Task: estimate the PBE0-D3(BJ)//ωB97X-D3(BJ) result for the gas-phase ion-pair formation e⁻ + Ta(NEt2)2 → Ta(NEt2)⁻ + NEt2⁺ (rearranged) + e⁻ (remark: not checked against measurements).
Answer: 0 K thermochemical threshold energy 8.79 eV

Q: What does HSE06 hybrid DFT give for interstitial H near the interface of Al2O3 on As-terminated In0.5Ga0.5As(001) (9.2 Å into the In0.5Ga0.5As from interface 1, the upper As-terminated (001) face of In0.5Ga0.5As against Al2O3, bonded to 1 As + 1 In at charge +1, bonded to 1 Ga at charge -1) (remark: one site in one model; its depth differs with its charge; this method missed its lab check)?
A: The U_eff = E(q+1) + E(q−1) − 2E(q) at q = 0 is -0.72 eV.

Q: What does transition-state theory on optB88-vdW//r²SCAN+rVV10 give for the reaction C4H10N* + H2O → BuNH2 + OH* at a full inhibitor layer of butylamine (bound by BuNH2 → C4H10N* + ½ H2; 6.1 per nm²) on bare Cu(111) (1.48 nm² cell, gas at 10 Pa) (remark: r2SCAN+rVV10 missed its lab check on layers' densities and losses; an unconfirmed saddle; with estimated vibrations)?
A: The log10(r_net / s⁻¹) per site at 150 °C, competing reactions neglected is -2.1, the log10(r_net / s⁻¹) per site at 250 °C, competing reactions neglected is -1.1, the log10(r_net / s⁻¹) per site at 350 °C, competing reactions neglected is -0.4 and the log10(r_net / s⁻¹) per site at 450 °C, competing reactions neglected is 0.2.

Q: What does r2SCAN meta-GGA give for oxygen interstitial impurity at the Σ75 asymmetric boundary in bcc tungsten ((3 -4 0)/(2 -11 10), 52.2° misorientation) (site at rank 15 of 117 in descending stability according to a machine-learned interatomic potential, solute atoms per area 0.66 nm⁻²) (remark: not checked against measurements)?
A: The binding energy relative to the solute's most stable bulk W site, negative when bound is -2.65 eV.

Task: estimate the rev-vdW-DF2 result for PF adsorbate on Ni-terminated δ-Ni2Si(100) (lattice axes b < a < c).
Answer: minimum bond length from adsorbed-species phosphorus to surface nickel 2.15 angstrom, minimum bond length from adsorbed-species phosphorus to surface silicon 2.72 angstrom and d_F–P of the adsorbed species 1.64 angstrom

Q: What does HSE06 hybrid DFT give for the F_O-Si_La complex in hexagonal lanthana (lowest-energy configuration for each charge state) (remark: not checked against measurements)?
A: The ΔV_rel (q = +2, EF = EV) is 0.5 Å3, the relaxation volume for q = +2, EF at the CBM is 2.2 Å3, the slope of defect formation energy vs. (001) biaxial tensile strain, charge state +2, Fermi level at VBM is 242 meV/%, the lowest slope of formation energy vs. tensile strain among defect orientations, uniaxial stress along [100], charge +2, Fermi level at the valence band maximum is 2 meV/% and the formation energy change per unit tensile strain under [100] uniaxial stress, highest value over orientations, q = +2, EF at the valence band maximum is 62 meV/%.

Q: What does RPBE on rescaled r²SCAN geometries give for the V_B–H complex in titanium diboride (No. 191) (H at a site neighboring 1 B) (remark: not checked against measurements)?
A: The ZPE-uncorrected E_bind(H_i–vacancy) with attraction taken as positive is 1.66 eV and the H–vacancy binding energy (relative to interstitial H, positive for attraction, with r2SCAN ZPE correction) is 1.71 eV.

Task: estimate the ωB97X-D3(BJ) result for gaseous AsMe2(SMe)⁻ (doublet, anion of: (methanethiolato)dimethylarsine) (remark: the ion is at best metastable).
Answer: arsenic–carbon distance (centre to ligand) 1.974 angstrom, r(As-S) 2.852 angstrom, θ_C-As-C 96 deg, C-As-S bond angle (min.) 85 deg and largest carbon–arsenic–sulfur bond angle 89 deg

Task: estimate the detailed balance with unit sticking on rev-vdW-DF2 result for SiO on the (110) surface of molybdenum (remark: this method missed its lab check on binding energies).
Answer: log10 k_des (s⁻¹) at 200 °C -18.5, log10 k_des (s⁻¹) at 300 °C -12.5 and log10 k_des (s⁻¹) at 400 °C -8.2

Q: What does r²SCAN-D4//ωB97X-D3(BJ) give for the gas-phase ligand exchange Al(CH3CH(CH3)O)(CH3)2 + Si2H6 → AlH(CH3)2 + CH3CH(CH3)OSiH2SiH3 (remark: not checked against measurements; the saddle lies below the separated products)?
A: The H(TS) − H(separated reactants) at 298 K on the singlet (S = 0) surface is -1.8 kJ/mol.

Q: What does r²SCAN+rVV10 give for lone iridium atom on a free-standing one-layer 1T-ZrS2 membrane with one missing S atom in the top face (relaxed adsorption geometry, approach from above)?
A: The net Bader charge of Ir is -0.82 e, the μ_Ir (Hirshfeld) is 0.58 Bohr magnetons, the total magnetic moment is 1 Bohr magnetons, the shortest Ir-S distance is 2.52 angstrom and the shortest Ir-Zr distance is 2.52 angstrom.

Task: estimate the r²SCAN+rVV10 result for one N2 molecule in phosphorus-doped oxide (PSG) with 1 P per 8 Si (Si32P4O74 cell) (diffusion bottleneck of a single cell, in an Si6P1O7 ring, centered 1.99 Å from the closest atom of the guest-free glass, closest contact d(N–O) = 2.55 Å) (remark: the glass is a bond-switching model).
Answer: jump distance 5.8 angstrom, maximum displacement of any glass atom between the initial and final states of the hop 0.2 angstrom, single-jump Ea from the less stable side (coarser settings) 1.13 eV and energy barrier for that single jump from its lower-energy side at coarser settings 1.43 eV

Task: estimate the r²SCAN-D4/SMD//B3LYP-D4 result for Ge–Si hydrolysis (cluster: Ge(OH)2F-SiH3, model for: SiGe, reagent and solvent: water) (extra explicit H2O: 3, medium: pure water, mechanism: associative) (remark: this method missed its lab check).
Answer: Gibbs free energy of the reactant complex relative to the separated reactants at 25 °C 10.4 kJ/mol, Gibbs energy change at 25 °C on going from the separated reactants to transition state 1 (Ge-O formation accompanied by 2 H transfers) 39.6 kJ/mol, ΔG of the first intermediate (adduct) vs. separated reactants at 25 °C 38.6 kJ/mol, second-intermediate free energy referenced to the free reactants (bond broken, entering group bonded to the centre, 25 °C) 164.8 kJ/mol, Gibbs free energy of TS3 (2 H transfers) relative to the separated reactants at 25 °C 171.6 kJ/mol and Gibbs free energy of the product complex relative to the separated reactants at 25 °C 5.5 kJ/mol

Q: What does harmonic transition-state theory on rev-vdW-DF2 give for the reaction iPr-amd* → CH3CH(CH2)NC(CH3)NCH(CH3)CH3* + H* on Co/Si-terminated CoSi(100) (iPr-amd: N,N'-diisopropylacetamidinate) (remark: this method missed its lab check on barriers)?
A: The log10 of the forward rate constant in s⁻¹ at 200 °C is 7.2, the log10 of the forward rate constant in s⁻¹ at 300 °C is 8.0, the log10 of the forward rate constant in s⁻¹ at 400 °C is 8.6 and the log10 of the reverse rate coefficient in s⁻¹ per surface site at 300 °C, for unit coverages of the reacting species is 8.0.

Task: estimate the PBEsol (partly with r²SCAN force constants) + T-matrix and Boltzmann transport result for I_Si in silicon (net charge +1 per defect, number density 1 x 10^20/cm^3, scattering by free charge carriers excluded) (remark: the same calculation in r2SCAN missed its lab check on dopants that give free carriers; rough, as its electronic state depends on the k-points).
Answer: mean phonon-defect scattering rate at 1 THz (force-constant perturbation only) 0.56 ns⁻¹, mean phonon-defect scattering rate at 1.5 THz (force-constant perturbation only) 3.4 ns⁻¹, mean phonon-defect scattering rate at 2 THz (force-constant perturbation only) 17 ns⁻¹, mean phonon-defect scattering rate at 3 THz (force-constant perturbation only) 210 ns⁻¹, mean phonon-defect scattering rate at 4 THz (force-constant perturbation only) 140 ns⁻¹ and mean phonon-defect scattering rate at 6 THz (force-constant perturbation only) 150 ns⁻¹

Task: estimate the vdW-DF2 result for atomic O/Au(111), clean surface (adsorbate surface density 0.86 × 10¹⁸ m⁻²) (remark: the real surface's reconstruction is left out).
Answer: min. d(O–Au), adsorbate O to surface Au 2.19 angstrom